Calculated properties

## layered hexagonal (held flat) GaN with Li on 8.33% of the cation sites and Si on 16.7% of the cation sites, stress-free, one quasi-random Ga36Si8Li4N48 cell
GGA-PBEsol results
remark: not checked against measurements
unit-cell edge length a: 3.283 angstrom
unit-cell parameter c: 4.571 angstrom

## amorphous In-Ga-Zn oxide (In:Ga:Zn = 1:2:1), O atom (bonded to 3 Ga and 1 Zn; 3.00 Å from the defect) at an O vacancy holding one H (charge +1; as H on metal; the missing O was bonded to 1 In and 2 Ga; nearest metals Ga at 1.8 Å, In at 2.3 Å, Zn at 2.8 Å, Zn at 2.8 Å and Zn at 3.1 Å)
r²SCAN results
remark: not checked against measurements; a learned potential made the glass; without the cell's charged background, about 0.2 eV higher per unit of positive charge; with the core hole its sign may differ
O 1s XPS binding energy shift (initial-state approximation) referenced to the mean of all O sites in the defect-free film: 0.05 eV
initial-state chemical shift of the O 1s XPS binding energy from the same atom's defect-free value: -0.19 eV

## gaseous NiH(dmamp)⁻, anion of: (1-dimethylamino-2-methyl-2-propoxo)hydridonickel
ωB97M-V//ωB97X-D3(BJ) results
multiplicity of the most stable spin state: 2

## Si(100)-2×1 saturated with one OH and one H per dimer (OH groups aligned on one side of the row), loss peak (mostly the O-H stretch of OH bonded to Hf and Si) in the infrared difference spectrum (after less before, reacting groups only, field normal to the surface, 20 cm-1 line width) of the step O-H* + O-HfCl3* → (O)2HfCl2* + HCl (earlier: HfCl4 binds at O-H and loses Cl as HCl), 1.2 nm² cell
r2SCAN+rVV10 results
remark: the product may have lower forms
harmonic frequency: 3706 cm⁻¹

## surface-hydroxylated m-HfO2(-111) (2.3 OH_t and 2.3 OH_br per nm²), surface O atom (bonded to H and Hf, and to Si of the adsorbate; donating an H bond to Br; 0.1 Å above the adsorbate-free surface's top heavy atom) beside reacted SiBr4 (split into Br3Si (on Hf and O) and Br (on Hf)), coverage 0.76 per nm²
PBEsol ΔSCF on r2SCAN+rVV10 geometries results
remark: its lab check passed, but had no case like this; other products may be lower
O 1s binding energy (referenced to the vacuum level of the adsorbate-free surface, calibrated to one measured line): 537.60 eV
binding energy offset of the oxygen 1s photoemission peak from the substrate's own peak: 2.25 eV

## dissociation step *SiH3SiH2SiH2 → *SiH2SiH2 + *SiH3 on the (110) facet of CoSi2 terminated by both Co and Si
harmonic transition-state theory on optB88-vdW//rev-vdW-DF2 results
remark: the same calculation in rev-vdW-DF2 missed its lab check on barriers; a bond is so stretched that an adsorbate may be little more than its pieces; the barrier may be far too high, as the path may not begin at the reactant's lowest pose; no saddle, as the path falls straight to the products
log₁₀ of the forward rate constant kf (s⁻¹) at 200 °C: 7.5
log₁₀ of the forward rate constant kf (s⁻¹) at 300 °C: 8.3
log₁₀ of the forward rate constant kf (s⁻¹) at 400 °C: 8.9

## the aqueous oxidation of the Ge-Ge bond of GeH(OH)2-GeH3 (a cluster model of germanium) by H2O2 with F⁻, 3 further explicit waters, etchant at 1 mol/L, its parts already together, multistep oxidation
r2SCAN-D4/SMD//B3LYP-D4 results
remark: this method missed its lab check; ωB97M-V's barriers for Ge and SiGe are far above those from measured etch rates
largest free energy barrier at 25 °C measured from the reactants or any preceding minimum: 75.4 kJ mol⁻¹
log10 of the Eyring rate constant per bond (s⁻¹) at 25 °C and 1 M preassociated etchant: -0.4

## molybdenum-doped GeO2 in the rutile (P42/mnm) structure (Mo on 4.17% of Ge sites, 1.5×10²¹ Mo atoms per cm³), periodic array of neutral dopants, at the undoped r2SCAN lattice, no spin-orbit coupling
LAK on r2SCAN geometries results
remark: not checked against measurements
calculated centroid of the lowest majority-spin in-gap impurity band above the VBM: 0.91 eV
calculated EIB,bottom − EV for the lowest majority-spin impurity band in the gap: 0.90 eV
calculated upper edge of the lowest impurity band for majority spin in the forbidden gap relative to the valence-band top: 0.92 eV
occupied fraction of the lowest majority-spin defect band in the energy gap: 100 %
molybdenum share of the lowest majority-spin impurity-derived band in the band gap: 79 %
share of the lowest majority-spin impurity band in the gap residing on Mo's neighboring atoms: 7 %

## gas-phase dissociation Hf(SiCl3)(NMe2)3 → Hf(SiCl3)(NMe2)2 + NMe2
ωB97M-V//ωB97X-D3(BJ) results
remark: not checked against measurements
BDE(0 K): 4.54 eV

## polar orthorhombic (Pca21) Hf0.5Zr0.5O2 with Sc on 12.5% of the cation sites and Mo on 6.25% of the cation sites, stress-free, one quasi-random Hf13Zr13Sc4Mo2O64 cell, uniform polarization reversal through the tetragonal structure
r²SCAN results
remark: not checked against measurements
ΔEsw (switching barrier): 31.5 meV per formula unit
energy offset of the reversed-polarization state from the starting state, without dopant migration: 4.3 meV per formula unit
half of the polarisation reversal 2P_s along the c-axis: 46.5 μC/cm²

## baddeleyite (ZrO2), lithium atom occupying a zirconium lattice site, charge -3, C1 symmetry, atom: the defect's Li, with 4 O as neighbours
HSE06 at r2SCAN's lattice results
ωE (stiffest axis, all other atoms clamped): 383 cm⁻¹

## reaction MoCp(CO)(NO)* → Mo(CO)(NO)* + (Cp)* on Mo(111)
harmonic transition-state theory on rev-vdW-DF2 results
remark: this method missed its lab check on barriers; DFT didn't follow the whole path
log₁₀ of the forward rate constant kf (s⁻¹) at 200 °C: 1.5
log₁₀ of the forward rate constant kf (s⁻¹) at 300 °C: 3.6
log₁₀ of the forward rate constant kf (s⁻¹) at 400 °C: 5.0
log10 of the reverse rate constant in s⁻¹ at 300 °C, per site at unit coverages: 2.6